{"formula": "Si", "case": "Ni–In complex (Niᵢ–In_Si), charge 0, spin 1/2, about Cs symmetry, nucleus: Si with 4 Si at 2.34 to 2.36 Å, 4.51 Å from the atom with the most spin, mean of 2 alike", "xc": "r²SCAN on HSE06 geometries", "remark": "rough, as it's sensitive to the k-mesh; the isotropic part lacks core polarization", "²⁹Si isotropic hf coupling (A_xx + A_yy + A_zz)/3 [MHz]": -5.33, "²⁹Si anisotropic hyperfine parameter b (with A∥ = a + 2b) [MHz]": -2.29}
{"formula": "rhombohedral Bi₂Te₃", "sg": "R3̄m, rhombohedral", "case": "Mg in an interstitial position", "xc": "r²SCAN+rVV10", "magnesium Bader net charge at a total defect charge of +2 [e]": 1.62}
{"formula": "dissociation of adsorbed HCOOH to adsorbed CHOH and O on Mo(110) with 2.3 preadsorbed acetylacetonate ligands per nm²", "case": "1.75 nm² cell, acac: acetylacetonate", "xc": "optB88-vdW//rev-vdW-DF2", "remark": "not checked against measurements; the layer has a lower arrangement that the search missed", "reaction energy at infinite separation of the adsorbed species [eV]": -1.38}
{"formula": "a-Si₂N₂O", "case": "reaction Si-N + H2S → Si-SH + H-N of one molecule with one Si-N bond, one representative bond, length 1.69 Å, reacting Si center with 3 N and 1 O neighbors, departing N with 3 Si at 121° and 139° relative to the bond", "xc": "rev-vdW-DF2 on r²SCAN+rVV10 geometries", "remark": "not checked against measurements; a learned potential made the glass; other bonds change too", "energy of the pre-reaction complex relative to the gas-phase molecule and the bare glass [eV]": 2.72}
{"formula": "amorphous InGaO_x (In/Ga = 1/5)", "case": "H atom (neighbours Ga at 1.83 Å (which has 3 O), In at 1.86 Å (5 O), Ga at 2.11 Å (4 O); nearest O at 2.48 and 2.52 Å) at an O vacancy holding one H (charge -1; as H on metal; the missing O was bonded to 1 In and 2 Ga; nearest metals Ga at 1.3 Å, Ga at 1.8 Å, In at 2.4 Å, Ga at 3.1 Å and Ga at 3.6 Å)", "xc": "r2SCAN", "remark": "such values missed their lab check, which had only other elements; a learned potential made the glass; the structure isn't a minimum in HSE06; it may ionize in a larger cell; metals trap two of the electrons, and in HSE06 such forms are almost never as stable as charge +1", "²H NMR quadrupolar coupling parameter C_Q [MHz]": -0.043, "quadrupole asymmetry parameter η": 0.39}
{"formula": "clean (101̄0) surface of AlN", "case": "surface Al atom (bonded to 4 N, and to Zr of the adsorbate; 1.0 Å below the adsorbate-free surface's top heavy atom) beside reacted ZrCp(NMe2)3 (split into C9H17N2Zr (on Al and N) and C2H6N (on Al)), coverage 0.59 × 10¹⁴ cm⁻²", "xc": "HSE06 ΔSCF on r²SCAN+rVV10 geometries", "remark": "its lab check passed, but had no case like this; its calibration, in a metal, may not carry over; other products may be lower", "Al 2p3/2 core-level binding energy (CLBE, from the surface's pre-adsorption vacuum level, aligned to one measured peak) [eV]": 77.60}
{"formula": "zinc-blende Si₀.₅Ge₀.₅", "case": "vacancy–Ga complex (Va_Si–Ga_Si), an ordered alloy, charge 0, spin 1/2, about C1 symmetry, nucleus: Ge with 3 Si at 2.40 to 2.41 Å, with the most spin", "xc": "HSE06", "Voronoi spin population of the atom [electrons]": 0.419, "PAW-sphere s spin population of the atom [electrons]": 0.042, "PAW-sphere p spin population of the atom [electrons]": 0.191, "integrated d spin density inside the atomic PAW sphere [electrons]": -0.001}
{"formula": "non-crystalline In–Ga–Zn oxide with [In]:[Ga]:[Zn] = 2:1:3", "case": "O atom (bonded to 2 In and 1 Zn at 1.88 to 2.09 Å), defect-free quenched configuration #4", "xc": "r²SCAN with semicore states", "remark": "such values missed their lab check; a learned potential made the glass", "C_Q (e²qQ/h) of ¹⁷O [MHz]": 5.37}
{"formula": "amorphous Al2O3 on amorphous SiO2", "case": "Si atom (bonded to 3 O at 1.61 to 1.64 Å and 1 Si at 2.44 Å; 1.4 Å from the defect's centre; 4.3 Å into the amorphous SiO2 from the interface) at an O vacancy (charge 0; 4.8 Å into the amorphous SiO2 from the interface) in a stack", "xc": "r²SCAN ΔSCF on HSE06 geometries", "remark": "atoms' shifts narrowly missed their lab check; one small model of the interface; the frozen core made Si's shifts 12% too large in test molecules", "ΔE_B(Si 2p) referenced to the average line position inside the a-SiO₂ layer without the defect [eV]": -0.76}
{"formula": "aqueous [Ce(H3SiO4)(OH)(H2O)6]²⁺", "case": "square antiprismatic, singlet, ligand bound by 1 O, protonated at O ×3; ligand, in any protonation state: silicate", "xc": "ωB97M-V/SMD//B3LYP-D4 with no outer waters", "HOMO energy level (E_HOMO) [eV]": -11.377, "LUMO level (possibly a diffuse orbital) [eV]": -1.761, "continuum solvation energy [kJ/mol]": -976.1, "dipole moment relative to the centre of mass [D]": 19.62}
{"formula": "alpha-Al2O3", "sg": "R-3c", "case": "F on O's site next to Zr on Al's site, charge -1, spin 1/2, about C1 symmetry, nucleus: Al with 1 F at 1.73 Å and 5 O at 1.88 to 1.98 Å, 3.1 Å from the atom with the most spin", "xc": "HSE06", "remark": "the isotropic part lacks core polarization", "a_iso(²⁷Al) [MHz]": 13.8, "axial part b of the aluminum-27 hyperfine interaction (A∥ = A_iso + 2b) [MHz]": 3.04}
{"formula": "initially uncovered monoclinic-phase HfO₂ (1̄11) facet following adsorption of 5.3 HCl per square nanometre", "case": "1.31 nm² supercell", "xc": "RPBE//r²SCAN+rVV10", "remark": "a rebuilt layer, which a real surface needn't reach", "ΔV_vac relative to the unmodified surface, referenced to the bulk-like potential in the slab interior [eV]": 0.86}
{"formula": "polar orthorhombic (Pca21) ZrO₂ with Eu on 6.25% of the cation sites and compensating vacancies on 1.56% of the O sites", "case": "zero stress, one Zr₃₀Eu₂O₆₃ SQS supercell, best unconstrained minimum-energy path found for switching 32 f.u.", "xc": "PBEsol", "remark": "not checked against measurements", "polarisation switching barrier [meV per formula unit]": 15.3}
{"formula": "Ga on Si's site near the interface of SiO2 on the polar faces of Al0.25Ga0.75N", "case": "6.0 Å into the amorphous SiO2 from interface 1, the metal face, (0001), of Al0.25Ga0.75N against SiO2, at a site bonded to 4 O", "xc": "HSE06", "remark": "one site in one model; this method missed its lab check", "Fermi-contact term A_iso for O-17, atom of highest spin density, q = 0 [MHz]": -80.3}
{"formula": "C-type Y₂O₃", "case": "Zn-for-Y substitution, charge +2, spin 3/2, on the Y site with 6 O at a mean 2.28 Å, about C3 symmetry, nucleus: O with 3 Y at 2.30 to 2.39 Å, with the most spin, mean of 3 alike", "xc": "PBEsol on HSE06 geometries", "remark": "a lower, rearranged state exists; the ground state is unsure", "¹⁷O hyperfine coupling (A_xx + A_yy + A_zz)/3 [MHz]": -6.80, "¹⁷O anisotropic hfi parameter (A∥ − a)/2 [MHz]": -28.5, "¹⁷O nuclear quadrupole coupling e²Qq/h [MHz]": -10.4, "Voronoi spin population of the atom [electrons]": 0.597}
{"formula": "amorphous Ga-Zn oxide (Ga:Zn = 5:1)", "case": "H atom (of a hydroxyl; nearest O at 1.007 and 1.55 Å; its O has Ga at 1.91 Å (which has 5 O), Ga at 1.95 Å (3 O)) at interstitial H (charge -1; as a hydroxyl; nearest metals Ga at 2.4 Å, Ga at 2.5 Å, Ga at 2.6 Å, Ga at 2.6 Å and Ga at 2.9 Å)", "xc": "r2SCAN", "remark": "such values missed their lab check, which had only other elements; a learned potential made the glass; metals trap two of the electrons; includes a lasting rearrangement of the glass", "²H NMR quadrupolar coupling parameter C_Q [MHz]": 0.173, "quadrupole asymmetry parameter η": 0.19}
{"formula": "non-crystalline In–Ga–Zn oxide with [In]:[Ga]:[Zn] = 4:1:1", "case": "O atom (bonded to 3 In; 3.38 Å from the defect) at an O vacancy (charge 0; the missing O was bonded to 3 In; nearest metals In at 1.5 Å, In at 2.3 Å, In at 2.8 Å, In at 3.8 Å and In at 3.9 Å)", "xc": "r2SCAN", "remark": "not checked against measurements; a learned potential made the glass; includes a lasting rearrangement of the glass; with the core hole its sign may differ", "O 1s binding energy shift in the initial-state approximation, relative to the O mean in the pristine film [eV]": -0.66, "initial-state O 1s core-level binding energy shift relative to the same atom in the defect-free structure [eV]": -0.10}
{"formula": "the aqueous cleavage of the V-O bond of VO(OH)2-OVO(OH)2 (a cluster model of V2O5) by H2O2 (keeping its O-O bond)", "case": "3 further explicit waters, etchant at 1 mol/L, a path on which the metal first binds the new group", "xc": "LC-ωPBE-D3(BJ)/SMD//B3LYP-D4", "remark": "this method missed its lab check; the metal has fewer neighbors than in many solids, so may react far more easily than its film; the metal may hold too few waters; ωB97M-V's barriers on metals are below measured ones; forms with a further bridge, which can be much lower, were left out", "free energy of activation ΔG_act (25 °C, max. rise from reactants or any prior minimum) [kJ/mol]": 41.1, "per-bond log10 TST rate (rate in s⁻¹) for 1 M etchant at T = 25 °C": 5.6}
{"formula": "C on Se's site beside C on Se's site in the same plane in free-standing monolayer 2H-WSe2", "xc": "rev-vdW-DF2", "remark": "not checked against measurements", "formation energy when neutral (from graphite and solid Se) [eV]": 5.78}
{"formula": "amorphous SiOₓ with x = 1.75 (modelled as Si40O70)", "case": "reaction Si-Si + HBr → Si-Br + H-Si of one molecule with one Si-Si bond, at one 2.38 Å bond picked as typical, with the attacked Si bonded to 3 O and 1 Si, and the leaving Si to 3 O and 1 Si at angles of 107°, 108° and 118° to the bond", "xc": "r²SCAN+rVV10", "remark": "not checked against measurements; the glass is a bond-switching model", "energy of the pre-reaction complex relative to the gas-phase molecule and the bare glass [eV]": 0.09}
{"formula": "N replacing one Si atom near the interface of the HfO₂/Si(001) stack after H addition", "case": "depth 2.1 Å in the Si, upper (001) face against HfO₂, interface 1", "xc": "HISS", "remark": "one site in one model; one charge is only metastable; includes a wider rearrangement of the stack; its depth differs with its charge; the same calculation in HSE06 missed its lab check", "(+1/0) charge transition level above the Si VBM [eV]": -0.20}
{"formula": "non-crystalline In–Ga–Zn oxide with [In]:[Ga]:[Zn] = 3:2:1", "case": "In atom (with a share of the trapped electrons; neighbours O at 2.04, 2.08, 2.18 and 2.24 Å; H at 2.27 Å; nearest metal In at 2.97 Å; 2.27 Å from the defect) at an O vacancy holding one H (charge -1; as H on metal; the missing O was bonded to 1 In, 2 Ga and 1 Zn; nearest metals Ga at 1.8 Å, Ga at 2.2 Å, In at 2.5 Å, Ga at 3.0 Å and Zn at 3.2 Å)", "xc": "LAK ΔSCF on r²SCAN geometries", "remark": "not checked against measurements; a learned potential made the glass; it may ionize in a larger cell; metals trap two of the electrons, and in HSE06 such forms are almost never as stable as charge +1; includes a lasting rearrangement of the glass; without the cell's charged background, about 0.2 eV higher per unit of positive charge", "ΔE_B(In 3d) with respect to the pristine-film In average [eV]": -0.20}
{"formula": "CF2 adsorbed on Ge(110), with one H on each top Ge atom", "case": "coverage 0.74 per nm², intact", "xc": "ωB97M-V//r²SCAN+rVV10", "remark": "not checked against measurements; at best metastable, as a reacted form is lower in r2SCAN+rVV10", "E_ads (negative for stable adsorption) [eV]": 0.43}
{"formula": "one additional Br atom incorporated in an amorphous Ti₃₅Si₂₂N₄₃ matrix", "case": "in one cell, at the most stable site, with nearby atoms Ti 2.57, Ti 2.61, Ti 2.70, Ti 2.73, N 2.76, Ti 2.87, N 2.92 Å away, without zero-point energy", "xc": "r2SCAN", "remark": "not checked against measurements; the glass itself settled at a site, which makes this unsure; a most stable site has a host atom moved to another place, and a lower one may have been missed; a learned potential made the glass", "solution energy E_sol at the lowest-energy site (per atom, referenced to Br₂ gas) [eV]": -0.38}